Within DFT-HSE06, monoclinic MnAu3Cd (P2_1/m) is found to have a calculated band gap of 0.00 eV. Within DFT-HSE06, rhombohedral KHCl2 (R-3m) is found to have a bulk modulus of 11 GPa. Within r2SCAN+D4, C18H14N2S4 (P21/c) (-0.5% biaxial strain in the (100) plane) is found to have a calculated smallest direct gap of 2.553 eV. trigonal In3Ga2BP6 (P3m1) was studied in r2SCAN0, where its calculated smallest direct gap equals 1.426 eV.